GdOs2 in P63/mmc, (10-10) surface, 13.7 Å film by PBEsol => net magnetization 2.30 μB per atom
tetragonal C1 Co2 Mn1 Sc1 in P4/mmm, #123 by LDA => net magnetization 0.37 μB per atom
Co2Pt in C2/m, (100) surface, 7.7 Å film by HSEsol => net magnetization 1.56 μB per atom
orthorhombic Co1 Ni3 Pt3 in Imm2, #44, (010) slab, slab thickness = 5.4 Å by r²SCAN => net magnetization 0.84 μB per atom
rhombohedral Fe1 Pd3 in R3̄m, #166, (112̄0) slab, slab thickness = 4.1 Å by r²SCAN => net magnetization 1.10 μB per atom
cubic Co1 Rh1 Ta1 Zn1 in F4̄3m, #216, (110) slab, slab thickness = 6.4 Å by PBEsol => net magnetization 0.00 μB per atom
tetragonal Cu2 Si2 U1 in I4/mmm, #139, (100) slab, slab thickness = 3.9 Å by PBEsol+SOC (remark: doubtful: differences from other cells or methods may come from unequal k-meshes, smearings or other settings) => net magnetization 0.49 μB per atom
MoMnIrSi in F-43m, (110) surface, 4.2 Å film by PBEsol (remark: doubtful) => net magnetization 0.59 μB per atom
tetragonal Cr2 Mo1 W3 in P4/mmm, #123, (101) slab, slab thickness = 5.8 Å by r²SCAN => net magnetization 0.61 μB per atom
tetragonal As1 Nd1 O1 Zn1 in P4/nmm, #129 by PBEsol+U => net magnetization 0.75 μB per atom
PbFCl-type CeOCl in P4/nmm, (100) surface, 6.0 Å film by PBEsol+SOC => net magnetization 0.31 μB per atom
Ni5Al in P-62m, (10-10) surface, 3.7 Å film by PBEsol => net magnetization 0.40 μB per atom
cubic Ge1 Mn1 Rh1 Ru1 in F4̄3m, #216 by r²SCAN => net magnetization 1.02 μB per atom
trirutile-type NiSb₂O₆, (100) slab, slab thickness = 4.7 Å by r²SCAN => net magnetization 0.22 μB per atom
tetragonal Ir1 O4 Rb4 in I4/m, #87, (100) slab, slab thickness = 4.1 Å by r²SCAN (remark: not the ground state) => net magnetization 0.33 μB per atom
hexagonal Ga2 Gd1 in P6/mmm, #191 by HSE12s => net magnetization 2.42 μB per atom
HfCrSi in Pnma, (100) surface, 13.3 Å film by r²SCAN (remark: doubtful) => net magnetization 0.25 μB per atom
tetragonal Au1 Cu1 Ni2 in I4̄m2, #119, (100) slab, slab thickness = 3.7 Å by LDA (remark: doubtful) => net magnetization 0.22 μB per atom
VIrCuGa, (110) film, about 10 Å thick, with Mn for the outermost Cu by PBEsol (remark: doubtful) => net magnetization 0.11 μB per atom
orthorhombic Fe1 Ru1 Si1 in Cmcm, #63 by PBEsol => net magnetization 0.67 μB per atom
hexagonal Pt2 Sn1 U1 in P6₃/mmc, #194 by WC => net magnetization 0.33 μB per atom
schreibersite (Fe₂NiP), (110) slab, slab thickness = 12.5 Å by PBEsol => net magnetization 0.97 μB per atom
monoclinic Al1 Cr1 Se3 in P2₁/m, #11 by HSE06 => net magnetization 0.60 μB per atom
tetragonal Al1 Ba2 In5 Mn2 in I4/mmm, #139 by r²SCAN (remark: not the ground state) => net magnetization 0.35 μB per atom
PtPdNi2 in R3m, (11-20) surface, 5.3 Å film by r²SCAN => net magnetization 0.62 μB per atom
NiAs-type CoSb, (112̄0) slab, slab thickness = 3.8 Å by r2SCAN+rVV10 => net magnetization 0.38 μB per atom
tetragonal Cu4 Ni4 Rh1 in I4/mmm, #139, (001) slab, slab thickness = 7.0 Å by WC (remark: doubtful) => net magnetization 0.17 μB per atom
TaFeTe2 in P3m1, sheet, 2 layers by optB86b-vdW => net magnetization 0.21 μB per atom
tetragonal Al1 Ga1 Mn6 in P4/mmm, #123 by PBEsol => net magnetization 0.74 μB per atom
tetragonal Co1 Cu3 Ni1 in I4mm, #107 by r²SCAN => net magnetization 0.49 μB per atom
tetragonal Fe1 Mn4 Ta5 in P4/mmm, #123, (110) slab, slab thickness = 8.6 Å by HISS => net magnetization 0.57 μB per atom
tetragonal Fe5 Mn1 Pt4 in P4/m, #83 by r²SCAN => net magnetization 2.05 μB per atom